According to DFT (r2SCAN), Ir$_{2}$Ru in P$\bar{3}$m1 has a G of 241 GPa and a Young's modulus E of 593 GPa.
According to DFT (r2SCAN), Ca3Pt2P3 in Cmcm has a G of 47 GPa and a Young's modulus E of 118 GPa.
At the r2SCAN+rVV10 level, Mg4AuIn2 in I4/mmm shows a G of 18 GPa and a Young's modulus E of 48 GPa.
According to r2SCAN+rVV10, CdRb$_{2}$SiTe$_{4}$ in I$\bar{4}$2m has a G of 12 GPa and a Young's modulus E of 30 GPa.
At the DFT (r2SCAN) level, chalcopyrite AlCuS$_{2}$ shows a G of 38 GPa and a Young's modulus E of 100 GPa.
According to r2SCAN+U, Li6Mn9O20 in P-1 has a G of 67 GPa and a Young's modulus E of 170 GPa.
According to DFT (r2SCAN), SnRh$_{2}$Ca in Fm$\bar{3}$m has a G of 58 GPa and a Young's modulus E of 153 GPa.
At the DFT (r2SCAN) level, Ni$_{5}$MgAs$_{2}$ in Immm shows a G of 50 GPa and a Young's modulus E of 134 GPa.
At the DFT (r2SCAN) level, HfPt2Zn in Pmmn shows a G of 64 GPa and a Young's modulus E of 172 GPa.
According to DFT (r2SCAN), ordered NiGe$_{0.5}$Si$_{0.5}$ in P2$_{1}$/m has a G of 80 GPa and a Young's modulus E of 206 GPa.
At the r2SCAN+rVV10 level, C$_{2}$H$_{2}$N$_{6}$ in P2$_{1}$/c shows a G of 13 GPa and a Young's modulus E of 34 GPa.
According to r2SCAN+U, CuVP$_{2}$O$_{8}$ in P2$_{1}$/m has a G of 44 GPa and a Young's modulus E of 104 GPa.
At the DFT (r2SCAN) level, Sr3MgTa2O9 in P-3m1 shows a G of 95 GPa and a Young's modulus E of 236 GPa.
At the r2SCAN+U level, AlMoO3 in P21/m shows a G of 62 GPa and a Young's modulus E of 160 GPa.
According to DFT (r2SCAN), NbZn3Ga3 in R-3m has a G of 66 GPa and a Young's modulus E of 163 GPa.
According to DFT (r2SCAN), Cu$_{6}$Pt$_{5}$ in R$\bar{3}$m has a G of 80 GPa and a Young's modulus E of 214 GPa.